Calculated properties

At the PBEsol level, Nb_3 on graphene (non-reacted adsorption configuration) (remark: the same calculation in r2SCAN+rVV10 missed its lab check) shows an energy of the heaped or upright form less the flat-lying form of 1.22 eV.

According to r2SCAN+rVV10, a 6-atom Co cluster on bare CoSi2(111), ending in a Si-Co-Si trilayer (non-reacted adsorption configuration) (remark: this method missed its lab check; a larger cell may hold a lower, longer shape; the flat form isn't level) has an energy of the heaped or upright form less the flat-lying form of 1.88 eV.

According to PBEsol, a 6-atom Zn cluster adsorbed on H-passivated Si(100)-2×1, one H bonded to every dimer atom (non-reacted adsorption configuration) (remark: the same calculation in r2SCAN+rVV10 missed its lab check; a lower flat form between the capping groups may have been missed; a larger cell may hold a lower, longer shape; rests on an intact structure that is metastable against reacting with the surface; the flat form isn't level) has an energy of the heaped or upright form less the flat-lying form of -0.84 eV.

According to r2SCAN+rVV10, Mn ad-cluster of 3 atoms on Ag(111) (non-reacted adsorption configuration) (remark: this method missed its lab check) has an energy of the heaped or upright form less the flat-lying form of 1.20 eV.

According to r2SCAN+rVV10, a 2-atom antimony cluster supported on monolayer SnS2 in the 1T phase (non-reacted adsorption configuration) (remark: this method missed its lab check) has an energy of the heaped or upright form less the flat-lying form of 0.01 eV.

According to RPBE, Re ad-cluster of 4 atoms on Ta(110) (non-reacted adsorption configuration) (remark: the same calculation in r2SCAN+rVV10 missed its lab check) has an energy of the heaped or upright form less the flat-lying form of 1.95 eV.

At the HSE06+D3(BJ)//r2SCAN+rVV10 level, a 4-atom Sn cluster on bare β-Si3N4(0001) (unreacted with the surface) (remark: the same calculation in r2SCAN+rVV10 missed its lab check; the surface is metastable, as it has a lower form) shows an energy of the heaped or upright form less the flat-lying form of 1.25 eV.

According to r2SCAN+rVV10, a 5-atom Pt cluster on hydroxylated monoclinic HfO2(-111), with 2.3 terminal OH and 2.3 bridging OH per nm² (unreacted with the surface) (remark: this method missed its lab check; the flat form isn't level) has an energy of the heaped or upright form less the flat-lying form of -0.07 eV.

According to r2SCAN+rVV10, a 6-atom antimony nucleus on the clean ZrN(100) surface (non-reacted adsorption configuration) (remark: this method missed its lab check; the program warned about an electronic state; the flat form isn't level) has an energy of the heaped or upright form less the flat-lying form of 0.28 eV.

According to r2SCAN+rVV10, a 4-atom palladium nucleus on the clean TiC(100) surface (non-reacted adsorption configuration) (remark: this method missed its lab check) has an energy of the heaped or upright form less the flat-lying form of 1.21 eV.

According to RPBE, Mn ad-cluster of 4 atoms on Pt(111) (non-reacted adsorption configuration) (remark: the same calculation in r2SCAN+rVV10 missed its lab check) has an energy of the heaped or upright form less the flat-lying form of 1.75 eV.

According to RPBE, a 5-atom Fe cluster on bare TaC(100) (unreacted with the surface) (remark: the same calculation in r2SCAN+rVV10 missed its lab check; its magnetic state differs between methods) has an energy of the heaped or upright form less the flat-lying form of -0.25 eV.